Simulation summary

optB88-vdW//rev-vdW-DF2 gives the H-transfer step from adsorbed CH2CHCH to the Rh(100) surface, CH2CHCH* → CH2CCH* + H* (remark: the same calculation in rev-vdW-DF2 missed its lab check) an activation barrier from the adsorbed reactant of 0.29 eV.
RPBE gives tungsten monocarbide (WC) [P-6m2, #187] (isostructural with WC, [1-100] shear on (0001), isotropic pressure held at 8 GPa, remaining stresses relaxed, stress and strain in excess of their hydrostatic values) a true shear stress (at 1.4% shear strain) of 4.35 GPa, a true shear stress (at 3.5% shear strain) of 10.8 GPa, a true shear stress (at 7% shear strain) of 21.0 GPa, a true shear stress (at 10.5% shear strain) of 29.7 GPa, a true shear stress (at 12.2% shear strain) of 32.9 GPa and a true shear stress (at 14% shear strain) of 35.2 GPa.
hybrid DFT (HSE06) gives a nearest-neighbor N(O)–C(N) pair in sinoite (disilicon dinitride oxide) (charge -1, spin 1/2, about C1 symmetry, nucleus: Si with 1 O at 1.63 Å, 2 N at 1.72 to 1.74 Å and 1 C at 1.79 Å, 1.79 Å from the atom with the most spin) a net spin on the atom (in its Voronoi cell) of 0.021 electrons, a net s spin on the atom (in its PAW sphere) of -0.004 electrons, a net p spin on the atom (in its PAW sphere) of -0.004 electrons and a net d spin on the atom (in its PAW sphere) of 0.011 electrons.
LAK on r²SCAN geometries gives an O atom (bonded to 3 In; to 3 In and 1 Ga without the defect; 3.20 Å from the defect) at an O vacancy (charge +2; the missing O was bonded to 2 In and 2 Ga; nearest metals Ga at 2.2 Å, Ga at 2.3 Å, In at 2.3 Å, In at 2.4 Å and Ga at 3.6 Å) in amorphous In-Ga oxide (In:Ga = 3:1) (remark: such values missed their lab check; a learned potential made the glass) a quadrupole coupling C_Q of ¹⁷O of 4.39 MHz.
RPBE at r²SCAN's lattice gives a nearest-neighbor H(i)–F(O) pair in rhombohedral perovskite lanthanum aluminum oxide (charge 0, C1 symmetry, local vibrational mode: the highest of 3) a harmonic wavenumber (80-site cell, one k-point) of 1500 cm-1.
rev-vdW-DF2 gives the decomposition of surface-bound Si2H6 to surface-bound SiH3SiH2 and H on Si-terminated PtSi(011) (b < a < c) bearing an F precoverage of 5.1 per nm² (1.58 nm² surface supercell) a Si-H distance in the transition state (breaking bond) of 1.95 Å, a magnitude of the transition state's imaginary frequency (rigid slab) of 221 cm-1, a net Bader charge on the adsorbate in the transition state of 0.39 e and a zero-point correction to the forward barrier of -0.03 eV.
r²SCAN+rVV10 predicts that the reaction Si-O + HBr → Si-Br + H-O of one molecule with one Si-O bond in MgSiO3 glass (one reaction site chosen for a low transition state: 1.64 Å bond, attacked Si 4-fold coordinated by O, leaving O linked to 1 Si and 2 Mg, making angles of 116° and 134° with the bond) (remark: this method missed its lab check on reaction energies; a learned potential made the glass; other bonds change too; the search is unsure in glasses with a metal) has a reaction energy (from the free gas and the empty glass, negative if favourable) of 0.85 eV.
r²SCAN molecular dynamics gives the recoil ejection of H from the surface of clean Ge(100)-p(2×2) buckled-dimer surface after addition of 3.1 HF per nm² (one trajectory with 3.308 eV imparted along the outward normal to H lying 0.12 Å below the uppermost atom and held to the surface by 1 H-Ge bond, 1.28 nm² surface cell at 0 K) a greatest force pulling the H back of 2.78 eV/Å, a rise of the H at the greatest force of 0.53 Å, an angle of its flight from the normal (as the H comes clear) of 28 degrees, a kinetic energy of its lateral motion (as the H comes clear) of 0.05 eV, a kinetic energy of the slab (as the H comes clear) of 0.03 eV and a largest displacement in the slab (as the H comes clear) of 0.04 Å.
LAK on r²SCAN geometries gives an In atom (bonded to 5 O; to 6 O without the defect; 3.92 Å from the defect) at an O vacancy (charge 0; the missing O was bonded to 2 In and 2 Ga; nearest metals In at 1.8 Å, Ga at 1.8 Å, In at 2.1 Å, Ga at 2.3 Å and Ga at 3.7 Å) in indium gallium oxide (amorphous, 2 In per 1 Ga) (remark: such values missed their lab check, which had only other elements; a learned potential made the glass) a quadrupole coupling C_Q of ¹¹⁵In of 366 MHz.
DFT-PBEsol predicts that the band of the symmetric Mo-O stretch of O bonded to Mo (one mode per cell) at the reacting site before the step O-MoO2Cl* + H2O → O-MoO2(OH)* + HCl (earlier: MoO2Cl2 binds at O-H and loses Cl as HCl) on amorphous InGaZnO4 slab bearing 6.9 OH per square nanometer of surface (1.2 nm² supercell) (remark: not checked against measurements; one small patch, and a learned potential made the glass; rough, from few k-points) has an infrared intensity (per cell, summed over both in-plane directions) of 29 km/mol.
PBEsol on HSE06 geometries predicts that Cd on Ga's site next to Cd on Ga's site in zinc-blende GaP [F-43m] (charge -1, spin 1/2, about C2v symmetry, nucleus: Ga with 4 P at 2.30 to 2.37 Å, 2.3 Å from the atom with the most spin, mean of 2 alike) has a net spin on the atom (in its Voronoi cell) of 0.003 electrons.
r²SCAN on r²SCAN+rVV10 geometries predicts that a freestanding (100)-oriented ZrO2 thin film 6 cation layers thick, cut from the ferroelectric orthorhombic Pca2_1 phase (polar along c, 1×2 lateral cell, bare faces, 1 Y for Zr with 1 H at interstitial sites per 51 Å², at the first subsurface cation layer) (remark: the same calculation in r2SCAN+rVV10 missed its lab check; the doped film is only metastable; includes a move of the H to the surface; the doped film is only metastable with the dopants in the middle) has a segregation energy from the film's middle (negative if favorable) of -1.048 eV per Y.
DFT (r2SCAN) predicts that La on Hf's site next to Mg on Hf's site in HfZrO4 [Pc] (polar orthorhombic phase, Hf and Zr in alternate (001) planes, charge -1) (remark: such values missed their lab check) has an initial-state O 1s binding-energy shift from the perfect crystal (one atom 1.6 Å from the defect's centre) of 2.11 eV, an initial-state O 1s binding-energy shift from the perfect crystal (one atom 2.2 Å from the defect's centre) of -0.36 eV, an initial-state O 1s binding-energy shift from the perfect crystal (one atom 2.5 Å from the defect's centre, the lower in value of 2 sorts there) of -0.49 eV, an initial-state O 1s binding-energy shift from the perfect crystal (one atom 2.5 Å from the defect's centre, the higher in value of 2 sorts there) of -0.39 eV, an initial-state O 1s binding-energy shift from the perfect crystal (one atom 2.6 Å from the defect's centre) of -0.59 eV and an initial-state O 1s binding-energy shift from the perfect crystal (one atom 2.7 Å from the defect's centre) of -0.55 eV.
optB86b-vdW on r²SCAN geometries predicts that Fe on Al's site in Ti2AlN [P63/mmc] (remark: not checked against measurements) has a solution energy (against bulk Fe and bulk Al) of 1.36 eV.
PBE0-D3(BJ)/SMD//B3LYP-D4 gives the reaction of HCl with InF2(H2O)–NHIn(OH)2(H2O) (model compound for InN) that cleaves the In–N linkage in aqueous solution (reactants plus 3 explicit H2O, preformed etchant complex conc. 1 M, incoming group attaches to the metal first) (remark: this method missed its lab check; includes the metal's uptake of water; the metal may hold too few waters; forms with a further bridge, which can be much lower, were left out) a Gibbs energy of the reactant complex relative to the separated reactants (25 °C) of -82.9 kJ/mol, a Gibbs energy of the first transition state relative to the separated reactants (In-Cl forms, 25 °C) of -54.9 kJ/mol, a Gibbs energy of the intermediate relative to the separated reactants (with the bond whole and a new group other than water on the metal, 25 °C) of -105.7 kJ/mol, a Gibbs energy of the second transition state relative to the separated reactants (In-N breaks and H transfer, 25 °C) of -36.6 kJ/mol and a Gibbs energy of the product complex relative to the separated reactants (25 °C) of -105.1 kJ/mol.
hybrid DFT (HSE06) gives a near-interface Ge dangling bond backed by three Ge, GeO2 on Ge(001) (0.9 Å into the Ge from interface 1, total charge 0, reaction: among the atoms of Ge• + NH3, a step that breaks Ge-Ge and N-H and forms Ge-H and Ge-N) (remark: one path at one site in one model; a more direct path may be much lower; an end point may not be fully relaxed; may include a change elsewhere in the stack; more than one step, with one saddle converged; not checked against measurements) a forward barrier of 2.38 eV.